Computed values

Ba3W2O9 (space group R-3c), Na substituting for Ba, 1 in 6 by DD-RSH-CAM (remark: doubtful) -> computed largest gap near EF 4.438 eV
Hf₂MgS₄ (space group C2/m), (001) surface plane, film 5.5 angstroms in thickness by PBEsol -> mean density of states in a window of roughly ±0.2 eV centred on EF 0.643 states/eV per atom
AgSO₄ (silver(II) sulfate) (space group P1̄) by r2SCAN+rVV10 -> mean density of states in a window of roughly ±0.4 eV centred on EF 0.316 states/eV per atom
HfTi7N8 (space group Cmmm), neutral Ti vacancy (site 3 of 4), 32-atom cell, from the pure elements by r2SCAN -> defect formation energy 2.90 eV